1. ordered W0.5Mo0.5PCl (P-6m2, #187), pressurized to 6 GPa: PBE+D3(BJ) change in cell volume -7.090 %
2. niobium monophosphide (P-6m2, #187): MACE-MPA-0 (machine-learned potential) lowest zone-center optical phonon frequency (negative if imaginary) 236.1 cm^-1